Calculated properties

Formula  Space group  Case  Method  Remark  Result
gaseous bis(1-dimethylamino-2-methyl-2-propoxo)nickel (Ni(dmamp)2)  -  C atom (bonded to O and 3 C; one of 2 alike), isolated molecule  r2SCAN on r2SCAN+rVV10 geometries  -  Bader charge of C (ground state) 0.67 e; Bader charge of C (with the core hole, counting its charge) -0.47 e
rhombohedral yttrium oxyfluoride  R-3m  Ta at the Y position (TaY)  DD-RSH-CAM  -  distance from the Ta atom to its nearest neighbour, O (charge +2) 1.88 Å; displacement of the Ta atom from the lattice site (charge +2) 0.22 Å; distance from the Ta atom to its nearest neighbour, O (charge +1) 1.95 Å; displacement of the Ta atom from the lattice site (charge +1) 0.18 Å; distance from the Ta atom to its nearest neighbour, O (charge 0) 2.16 Å; displacement of the Ta atom from the lattice site (charge 0) 0.03 Å
a-Si<sub>3</sub>N<sub>4</sub> with 4.3 NH<sub>2</sub>/nm² and 4.3 NH/nm²  -  bis(2,4-dimethylpentadienyl)ruthenium adsorbed on a full inhibitor layer of acetylacetone (enol) (bound by Hacac + NH2* → C5H7O2* + NH3; 3.4 per nm²), less one molecule per cell,, A = 1.16 nm² per cell  rev-vdW-DF2//r2SCAN+rVV10  not checked against measurements; one patch of a glass that a learned potential made; the slab has a lower form  molecular adsorption energy (negative if bound) -0.80 eV
cubic GaAs (gallium(III) arsenide)  F-43m  cadmium on a gallium site at a coherent twin boundary (CTB) on (111), rotation twin, q = -1  r2SCAN (VASP)  -  Bader charge of Cd (on the site nearest the fault plane) 0.5 e; shortest Cd-As distance (on the site nearest the fault plane) 2.581 Å; displacement of Cd off its site (on the site nearest the fault plane) 0.01 Å; Bader charge of Cd (far from the fault) 0.5 e; shortest Cd-As distance (far from the fault) 2.578 Å; displacement of Cd off its site (far from the fault) 0.00 Å
bare (110)-oriented molybdenum surface  -  C atom (bonded to 3 H and S) of intact adsorbed MeSH, adsorption density 0.89 nm⁻²  r2SCAN ΔSCF on r2SCAN+rVV10 geometries  not checked against measurements; at best metastable, as a reacted form is lower  core-level C 1s binding-energy shift (relative to C bonded to 3 H and S in gaseous MeSH, after adding the adsorbate-free surface's work function) -1.88 eV; initial-state part of the C 1s shift (relative to C bonded to 3 H and S in gaseous MeSH, after adding the adsorbate-free surface's work function) 1.17 eV; final-state (screening) part of the C 1s shift (relative to C bonded to 3 H and S in gaseous MeSH, after adding the adsorbate-free surface's work function) -3.05 eV
low quartz (silicon dioxide)  -  H–As complex (H<sub>i</sub>–As<sub>Si</sub>), total magnetization (μB): 0 for q = 0, 1 for q = -1  HISS  it has rearranged away from the named sites; one charge is never the lowest (negative U)  mass-weighted displacement ΔQ between the charge states (0/-1) 8.98 amu^½ Å; largest displacement of an atom between the charge states (0/-1) 1.09 Å
3 H added to a Ga vacancy near the interface of a-Al<sub>2</sub>O<sub>3</sub> deposited on a-InGaZnO<sub>4</sub>  -  within non-crystalline InGaZnO<sub>4</sub>, 0.4 Å from interface no. 1  HSE06  one site in one model  net spin moment (charge state +2) 0.00 μB
amorphous TiO<sub>2</sub> surface with an OH density of 4.1 nm⁻²  -  reaction O-[C3H9Si]* + Hf(NMe2)4 → O-Hf(NMe2)3* + [C3H9Si]NMe2 (Hf(NMe2)4 = tetrakis(dimethylamido)hafnium) at a full inhibitor layer of (dimethylamino)trimethylsilane (bound by SiMe3(NMe2) + H* → SiC3H9* + C2H7N; 3.4 per nm²), lateral cell area 1.46 nm², under 10 Pa of gas  transition-state theory on HSE06-D3(BJ)//r2SCAN+rVV10  not checked against measurements; from a constrained structure, not a true saddle; one patch of a glass that a learned potential made; with estimated vibrations  log10 of the net rate per site in s⁻¹, ignoring competing reactions (150 °C) -17.2; log10 of the net rate per site in s⁻¹, ignoring competing reactions (250 °C) -15.1; log10 of the net rate per site in s⁻¹, ignoring competing reactions (350 °C) -13.6
LiNbO3-type lithium tantalate  -  interstitial C atom (C<sub>i</sub>)  DD-RSH-CAM  a lower state may be missing; this method missed its lab check  transition level above valence band (+4/0) 4.71 eV; transition level below conduction band (+4/0) 1.91 eV
gaseous TaCl5(NHMe2)  -  name: pentachloro(dimethylamine)tantalum  binary-encounter-Bethe (BEB) theory on Hartree-Fock orbitals with an ωB97M-V threshold  not checked against measurements; its ionization threshold is unsure; Hartree-Fock's electronic state may differ from DFT's  total electron-impact ionization cross section at 100 eV 25.2 Å²; total electron-impact ionization cross section at 200 eV 19.9 Å²; total electron-impact ionization cross section at 500 eV 11.6 Å²; total electron-impact ionization cross section at 1000 eV 7.01 Å²
one Ru atom on free-standing graphene with a 21.8° tilt boundary of pentagons and heptagons  -  -  r2SCAN+rVV10  not checked against measurements  barrier to pass through the sheet from where it lands 4.81 eV
rock salt AlN with Zn on 6.25% of the cation sites and compensating vacancies on 2.08% of the N sites  -  stress-free, one quasi-random Al45Zn3N47 cell  r2SCAN  the same calculation in r2SCAN+rVV10 missed its lab check  energy relative to the wurtzite phase 327.6 meV per formula unit